Calculated properties

crystal; space group; system; method; remark; calculated direct band gap [eV]; expt.
ZnSn2CdO4; #44; under 1.5 GPa; HSE06@PBE; -; 1.439; -
β-Zn2V2O7; C2/m; -; PW91; -; 2.572; -
GaSbSeTe2; -; 2D sheet; HSE06; -; 1.402; -
Mo2WSi6; #21; (010) plane strained biaxially by +3%; r2SCAN; doubtful: the gap is so narrow that the bands may be crossed or inverted; 0.605; -
MgZnAl4O8; F-43m; +1.2% biaxial strain in the (001) plane; HSE06@PBE; -; 6.030; -
SnPSe3; P21/c; -; HSE06@PBE; -; 2.090; band gap = 1.73 eV (single crystal)
TiMgO3; #99; -; PBE; -; 3.231; TiMgO3 (R-3): band gap = 3.7 eV (298 K)
akimotoite (MgSiO3); R-3; +3% biaxial strain in the (0001) plane; PBE; -; 5.081; unstrained MgSiO3 (enstatite, Pbca): band gap = 8.8 eV (300 K, normal-incidence specular reflectance)